DFT results

1. CuAsSe2 (space group P3m1): r2SCAN+rVV10 density 5.92 g/cm³, cohesive energy 3.24 eV/atom
2. MnTiN (space group P4/nmm): r²SCAN shear modulus 103 GPa, Young's modulus 251 GPa
3. PdCu2Bi (space group C2/m): r2SCAN+rVV10 density 11.05 g/cm³, energy above competing phases 48 meV/atom, cohesive energy 3.92 eV/atom, states at Fermi level 0.34 per eV per atom
4. NiV2O5 (space group C2/c): r2SCAN+U density 4.94 g/cm³, energy above competing phases 7 meV/atom
5. Sc2IrO6 (11-20) surface (space group P321): r²SCAN (remark: may be polar) surface energy 1.35 J/m2
6. Zn2GaSbN4 (space group I-4): r²SCAN density 6.31 g/cm³, energy above competing phases 31 meV/atom, cohesive energy 3.60 eV/atom
7. Ra2PbMoO6 (space group C2/m): HSE volume 16.5 Å³/atom
8. InTi4N3 (space group R-3m): r²SCAN bulk modulus 200 GPa
9. TiNiH3 (space group Cmcm): r²SCAN shear modulus 71 GPa, Young's modulus 187 GPa
10. Ti4Ru3Cu3 (space group P2/m): r²SCAN volume 13.9 Å³/atom
11. NiSi2Se5F (space group Pc): r2SCAN+rVV10 volume 23.5 Å³/atom
12. CoRu2O4 (space group Fd-3m): r2SCAN+U (remark: the magnetic order is undecided) magnetic moment 0.29 μB/atom
13. Ni3CuGe3Si (space group Pm): GGA-PBEsol density 7.65 g/cm³, energy above competing phases 52 meV/atom, states at Fermi level 0.32 per eV per atom
14. LuMnAl2 (space group Cmcm): r²SCAN density 6.44 g/cm³, energy above competing phases 64 meV/atom, cohesive energy 4.07 eV/atom, states at Fermi level 0.48 per eV per atom
15. KLaReTcO6 (space group C2/m): HSE formation energy -2.12 eV/atom
16. MnTiTe2 (space group P21/c): HSE06+D3 largest atomic moment 4.11 μB, magnetisation 0.00 T, lead of parallel spins over the best other order -7 meV per magnetic atom